## antipolar orthorhombic (Pbca) Hf0.5Zr0.5O2 with Al on 18.8% of the cation sites and compensating vacancies on 4.69% of the O sites, stress-free, one quasi-random Hf13Zr13Al6O61 cell
r2SCAN+rVV10 results
remark: not checked against measurements
shortest pseudocubic lattice parameter: 4.994 angstrom
second-longest pseudocubic lattice parameter: 5.016 angstrom
longest cell edge in the pseudocubic setting: 5.147 angstrom

## gas-phase dissociative ionization e⁻ + AlCl3(NHMe2) → AlCl2(NHMe2)⁺ + Cl + 2 e⁻
B2GP-PLYP-D3(BJ)//ωB97X-D3(BJ) results
remark: not checked against measurements
0 K thermochemical limit for the reaction: 11.18 eV